DFT results

## tetragonal Ca2Y4Zn3 (No. 139)
r²SCAN results
largest atomic moment: 0.17 μB
magnetisation: 0.00 T
size of the spin polarisation at Fermi level: 0.00 %
lead of parallel spins over the best other order: -24 meV per magnetic atom

## orthorhombic InZrF5 (No. 64)
r²SCAN results
formation energy: -3.41 eV per atom

## trigonal Al5Nb3O12 (No. 165)
r²SCAN+rVV10 results
density: 5.10 g/cm³
energy above competing phases: 78 meV/atom
cohesive energy: 6.67 eV/atom

## trigonal BaTaNbO6 (No. 143)
DD-r²SCANH with spin-orbit coupling results
calculated band gap: 6.72 eV